Calculations on La2S2Se (R-3m) with HSE06+D3(BJ) yield a calculated bandgap energy of 3.32 eV.
With hybrid DFT (HSE06), we obtain for NiAg5 (Cmmm) a calculated bandgap energy of 0.00 eV.
Calculations on orthorhombic ordered In0.75Al0.25Sb (Pmm2) with SCAN0 yield a calculated bandgap energy of 1.41 eV.
With r2SCANh, we obtain for trigonal Hf2SnS4Se2 (P3m1) a calculated bandgap energy of 1.41 eV.
With evGW0@PBEsol, we obtain for monoclinic tin(IV) selenide (SnSe2) (P21/c) a calculated bandgap energy of 2.62 eV. When SnSe2 (CdI2 type, P-3m1) is measured, the band gap is 0.97 eV (single crystal, 300 K, indirect, forbidden transitions, optical absorption edge).
With hybrid DFT (HSE06), we obtain for trigonal Ti2Ru (P-3m1) a calculated bandgap energy of 0.00 eV.
With hybrid DFT (HSE06), we obtain for tetragonal SnC9Si2 (P-4m2) (remark: doubtful) a calculated bandgap energy of 0.40 eV.
Calculations on monoclinic Co6CuAu (P2/m) with DFT-PBEsol yield a calculated bandgap energy of 0.00 eV.
Calculations on trigonal Au5In2Sn2 (P-3m1) (P = 2 GPa) with hybrid DFT (HSE06) yield a calculated bandgap energy of 0.00 eV.
Calculations on MnPd8 (I4/mmm) (spins alternating (101) planes) with DFT-PBEsol yield a calculated bandgap energy of 0.00 eV.
Calculations on trigonal HfSnS3Te (P3m1) with rev-vdW-DF2 yield a calculated bandgap energy of 0.00 eV.
With DD-RSH-CAM, we obtain for rhombohedral Na3InCl6 (R-3) a calculated bandgap energy of 7.23 eV.
With GW (G0W0 from r2SCAN), we obtain for monoclinic C5FeO5 (C2/c) (biaxially strained by +1% in the (001) plane) a calculated bandgap energy of 6.38 eV.
Calculations on orthorhombic Cd3STe2 (Imm2) (biaxially strained by -1% in the (001) plane) with DD-RSH-CAM yield a calculated bandgap energy of 1.40 eV.
Calculations on In2VF6 (C2/m) (spins alternating (110) planes) with PBE0 yield a calculated bandgap energy of 1.23 eV.
With DFT (r2SCAN), we obtain for hexagonal Sc5Ge3 (P63/mcm) (biaxially strained by +3% in the (0001) plane) a calculated bandgap energy of 0.00 eV.
Calculations on orthorhombic cadmium metavanadate (CdV2O6) (Amm2) with DFT (r2SCAN) yield a calculated bandgap energy of 2.06 eV.
With HSE12s, we obtain for trigonal LaHfSbO6 (P312) a calculated bandgap energy of 5.49 eV.
Calculations on CoPt3Al12 (P4/mmm) (-2.25% biaxial strain in the (001) plane) with DFT (r2SCAN) yield a calculated bandgap energy of 0.00 eV.
Calculations on monoclinic ordered ZnSi0.25Ge0.75O3 (Cm) ((010) in-plane biaxial strain of +3%, no out-of-plane cell relaxation) with hybrid DFT (HSE06) yield a calculated bandgap energy of 4.69 eV.
With hybrid DFT (HSE06), we obtain for tetragonal Pt5Au (P4/mmm) a calculated bandgap energy of 0.00 eV.
With hybrid DFT (HSE06), we obtain for Ag3Zn2F7 (I4/mmm) (at 16 GPa) a calculated bandgap energy of 3.21 eV.
Calculations on monoclinic Ba3Al2In4 (C2/m) with r2SCAN+SOC yield a calculated bandgap energy of 0.00 eV.
Calculations on cubic K2VBr6 (Fm-3m) (AFM stacking of FM (001) layers) with mBEEF yield a calculated bandgap energy of 0.52 eV.